{"compound": "Cs8Br3Cl4", "space_group": "C2/m", "method": "r2SCAN+rVV10", "volume per atom [Å3/atom]": 47}
{"compound": "Ba5Sn2Sb", "space_group": "I4/mcm, No. 140", "method": "DFT-r2SCAN", "volume per atom [Å3/atom]": 43}
{"compound": "Ba4Zn3Ga2", "space_group": "C2/m", "method": "DFT-r2SCAN", "volume per atom [Å3/atom]": 31}
{"compound": "Ca5Ge2Sb", "space_group": "I4/mcm, No. 140", "method": "DFT-r2SCAN", "volume per atom [Å3/atom]": 28}
{"compound": "Y5Ta2C7", "space_group": "Cmmm", "method": "DFT-r2SCAN", "volume per atom [Å3/atom]": 15}
{"compound": "Ba2CuGa", "space_group": "Cm, No. 8", "method": "r2SCAN+rVV10", "volume per atom [Å3/atom]": 37}
{"compound": "BaFeCm2S5", "space_group": "I4cm, No. 108", "method": "DFT-r2SCAN", "volume per atom [Å3/atom]": 23}
{"compound": "Sr2Ca", "space_group": "P-3m1, No. 164", "method": "DFT-r2SCAN", "volume per atom [Å3/atom]": 52}
{"compound": "FeAl2Si2", "space_group": "C2/m, No. 12", "method": "DFT-r2SCAN", "volume per atom [Å3/atom]": 14}
{"compound": "La3GaN", "space_group": "Cmcm, No. 63", "method": "r2SCAN+rVV10", "volume per atom [Å3/atom]": 25}
{"compound": "IrMoTe4", "space_group": "P1, No. 1", "method": "r2SCAN+rVV10", "volume per atom [Å3/atom]": 26}
{"compound": "Zr5Sn3", "space_group": "P63/mcm, No. 193", "method": "MS2", "volume per atom [Å3/atom]": 22}